Computed values

When HfCl4 adsorbed on a full inhibitor layer of isopropanol (bound by iPrOH + OH* → C3H7O* + H2O; 5.0 per nm²) on amorphous HfO2 with 6.7 OH/nm² (surface cell area 1.19 nm²) is calculated with HSE06-D3(BJ)//r²SCAN+rVV10 (remark: not checked against measurements; one patch of a glass that a learned potential made), the adsorption energy of the intact molecule, negative when bound is -0.58 eV.
When (1-ethyl-1,4-cyclohexadiene)(ethylbenzene)ruthenium adsorbed on Si(100)-(2×1):Cl with one Cl per dimer atom (surface cell area 1.18 nm²) is calculated with optB88-vdW//r²SCAN+rVV10 (remark: not checked against measurements; an electron probably moves on adsorption; crowded by its periodic images), the adsorption energy of the intact molecule, negative when bound is -0.97 eV.
We ran ωB97M-V//r²SCAN+rVV10 on the reaction O-H* + Ru(tmm)(CO)3 → O-Ru(CO)3(tmm·H)* (Ru(tmm)(CO)3 = tricarbonyl(trimethylenemethane)ruthenium) on Si0.5Ge0.5(100), with OH on each dimer's Si and H on its Ge, on alternate sides of the row (1.22 nm² cell) (remark: r2SCAN+rVV10 missed its lab check on barriers; a lower path may exist; one random arrangement of the alloy; the saddle covers only part of the step; the saddle may be that of another motion) and found that its E_a from the adsorbed state is 1.21 eV and its transition-state energy referenced to the reactants at infinite separation is 0.60 eV.
When the reaction CoCp2 → C10H9Co* + H* (by C-H scission; CoCp2 = bis(cyclopentadienyl)cobalt) at a full inhibitor layer of (dimethylamino)trimethylsilane (bound by SiMe3(NMe2) → SiC5H14N* + ½ H2; 1.9 per nm²), less one molecule per cell, on bare Ru(0001) (1.57 nm² cell, gas at 10 Pa) is calculated with transition-state theory on r²SCAN+rVV10 (remark: not checked against measurements; an unconfirmed saddle; with estimated vibrations), the Arrhenius activation energy referenced to the adsorbed state at 250 °C is 0.37 eV, the log10 A (s⁻¹), reaction from the adsorbed state, 250 °C is 13.1, the log10 of the forward rate constant from the adsorbed state (s⁻¹) at 250 °C is 9.5, the decadic logarithm of the reverse reaction rate constant, k in s⁻¹, at 250 °C is 6.3 and the log10 of the reaction probability at 250 °C is 0.0.
When the reaction MoH2(C5H5)* + H2 → MoH3(C5H5)* + H* (with that H on an atom that held the fragment) on hydroxylated monoclinic ZrO2(-111), with 4.5 bridging OH per nm², carrying the product of O-H* + MoCp2H2 → O-MoH2(C5H5)* + CpH (cell footprint 1.33 nm², gas pressure set to 10 Pa) is calculated with transition-state theory on HSE06-D3(BJ)//r²SCAN+rVV10 (remark: not checked against measurements; a higher saddle may lie on the way; an unconfirmed saddle; from a constrained structure, not a true saddle), the Arrhenius activation energy referenced to the adsorbed state at 250 °C is 0.51 eV, the log10 of the forward rate constant from the adsorbed state (s⁻¹) at 250 °C is 6.2, the decadic logarithm of the reverse reaction rate constant, k in s⁻¹, at 250 °C is 2.0 and the log10 of the site-normalized forward reaction rate in s⁻¹ at 250 °C, treating the reaction as irreversible is -1.5.
We ran r²SCAN+rVV10 on the reaction CoCp(CO)2 → Co(C5H5)(CO)* + CO (CoCp(CO)2 = dicarbonyl(cyclopentadienyl)cobalt) at a full inhibitor layer of bis(dimethylamino)dimethylsilane (bound by SiMe2(NMe2)2 + H* → SiC4H12N* + C2H7N; 2.1 per nm²), less one molecule per cell, on amorphous SiO2 with 4.1 OH/nm² (surface cell area 1.45 nm²) (remark: not checked against measurements; one patch of a glass that a learned potential made; the reference layer relaxed to a lower form; the slab has a lower form) and found that its transition-state energy referenced to the reactants at infinite separation is 1.50 eV, its E_a from the adsorbed state is 2.16 eV, its inhibitor-induced shift in transition-state energy (inhibited minus uninhibited surface, each at its best site) is 0.24 eV, its energy of the adsorbed products relative to the separated reactants is 1.47 eV and its energy of the separated products relative to the separated reactants is 1.70 eV.
When H2 adsorbed on Cu2O(100) with 5.6 bridging OH per nm² (a model of copper's native oxide), carrying the product of O-H* + Mo(NtBu)2(NMe2)2 → O-Mo(NtBu)2(NMe2)* + HNMe2 (1.43 nm² cell) is calculated with r²SCAN+rVV10 (remark: not checked against measurements), the adsorption energy of the intact molecule, negative when bound is -0.10 eV.
When the reaction F* + HfCl4 → Cl* + HfFCl3 on amorphous Al2O3 slab terminated by 7.2 F per nm² (cell footprint 1.11 nm², gas pressure set to 10 Pa) is calculated with transition-state theory on r²SCAN+rVV10 (remark: not checked against measurements; one patch of a glass that a learned potential made; other bonds change too; the slab has a lower form), the log10 of the prefactor of desorption of the gaseous product in s⁻¹ at 250 °C is 17.7 and the base-10 logarithm of the product desorption rate constant in s⁻¹ at 250 °C is 3.0.
When the reaction [C4H9O3P]H* + MoCl5 → [C4H9O3P]MoCl4* + HCl at a full inhibitor layer of butylphosphonic acid (bound by BuPO3H2 + OH* → PC4H10O3* + H2O; 3.4 per nm²), less one molecule per cell, on amorphous MoO3 with 4.1 OH/nm² (model of the native oxide on Mo) (surface cell area 1.46 nm²) is calculated with HSE06-D3(BJ)//r²SCAN+rVV10 (remark: not checked against measurements; a chelated product may be lower; one patch of a glass that a learned potential made; the reference layer relaxed to a lower form), the energy of the separated products relative to the separated reactants is 0.19 eV.
We ran optB88-vdW//r²SCAN+rVV10 on the reaction TiI4 → TiI3* + I* on bare (111) face of copper (surface cell area 0.88 nm²) (remark: not checked against measurements) and found that its energy of the adsorbed products relative to the separated reactants is -2.29 eV.
When tricarbonyl(trimethylenemethane)ruthenium adsorbed on a full inhibitor layer of phenol (bound by phenol → C6H5O* + H*; 1.7 per nm²), less one molecule per cell, on amorphous Si3N4 with surface densities of 4.3 NH2 and 4.3 NH per nm² (surface cell area 1.16 nm²) is calculated with rev-vdW-DF2//r²SCAN+rVV10 (remark: not checked against measurements; one patch of a glass that a learned potential made; the slab has a lower form), the adsorption energy of the intact molecule, negative when bound is -0.65 eV.
When the reaction [C6H5N]H* + MoO2Cl2 → [C6H5N]MoO2Cl* + HCl at a full inhibitor layer of aniline (bound by aniline → C6H6N* + ½ H2; 3.9 per nm²) on bare TaN(100) (cubic, distorted) (cell footprint 1.54 nm², gas pressure set to 10 Pa) is calculated with transition-state theory on optB88-vdW//r²SCAN+rVV10 (remark: not checked against measurements; from a constrained structure, not a true saddle; its electronic state is in doubt; the adsorbed precursor is ionized, so this holds only at about one per cell; the ideal slab's distortion is peculiar to this cell; with estimated vibrations), the log10 of the net rate per site in s⁻¹ at 250 °C, for this reaction in the absence of competing ones is -16.8, the log10 of the net rate per site in s⁻¹ at 400 °C, for this reaction in the absence of competing ones is -13.4 and the log10 of the net rate per site in s⁻¹ at 550 °C, for this reaction in the absence of competing ones is -11.5.
When the reaction O-[C6H11]* + Hf(NMe2)4 → O-Hf(NMe2)3* + [C6H11]NMe2 (Hf(NMe2)4 = tetrakis(dimethylamido)hafnium) at a full inhibitor layer of 3-hexyne (bound by hexyne + H* → C6H11*; 2.7 per nm²), less one molecule per cell, on amorphous WO3 surface bearing 4.1 OH groups per square nanometer, a model of the native oxide on W metal (surface cell area 1.46 nm²) is calculated with r²SCAN+rVV10 (remark: not checked against measurements; its electronic state is in doubt; one patch of a glass that a learned potential made), the energy of the adsorbed products relative to the separated reactants is -2.16 eV.
When the reaction HfCl4 → HfCl3* + Cl* at a full inhibitor layer of acetone (bound by acetone → C3H5O* + ½ H2; 4.7 per nm²) on bare (110) face of tungsten (surface cell area 1.48 nm²) is calculated with rev-vdW-DF2//r²SCAN+rVV10 (remark: not checked against measurements), the energy of the adsorbed products relative to the separated reactants is -0.16 eV.
When the initial uptake of tetrakis(tert-butoxo)hafnium with no inhibitor on bare Cu(111) versus amorphous Si2N2O with 1.7 NH2, 3.4 OH and 3.4 NH per nm² (precursor partial pressure 10 Pa) is calculated with transition-state theory on r²SCAN+rVV10 (no better than guessing on published processes) (remark: this method missed its lab check on sticking probabilities; first steps on ideal surfaces, not a film's selectivity; one patch of a glass that a learned potential made; the slab has a lower form; this approach missed its lab check on selectivity), the log10 of the Cu(111)/Si2N2O uptake rate ratio at 150 °C is 0.0 and the log10 of the Cu(111)/Si2N2O uptake rate ratio at 250 °C is -0.3.
We ran transition-state theory on optB88-vdW//r²SCAN+rVV10 on the reaction [C6H6N]* + MoCl5 → Cl* + [C6H6N]MoCl4 at a full inhibitor layer of aniline (bound by aniline + OH* → C6H6N* + H2O; 3.8 per nm²) on amorphous RuO2 film on Ru(0001) bearing 3.8 OH/nm² (model of the native oxide on Ru) (cell footprint 1.57 nm², gas pressure set to 10 Pa) (remark: not checked against measurements; a structure isn't fully relaxed; from a constrained structure, not a true saddle; its electronic state is in doubt; one patch of a glass that a learned potential made; the adsorbed precursor is ionized, so this holds only at about one per cell; with estimated vibrations) and found that its log10 of the net rate per site in s⁻¹ at 250 °C, for this reaction in the absence of competing ones is -3.3, its log10 of the net rate per site in s⁻¹ at 400 °C, for this reaction in the absence of competing ones is -3.0 and its log10 of the net rate per site in s⁻¹ at 550 °C, for this reaction in the absence of competing ones is -2.8.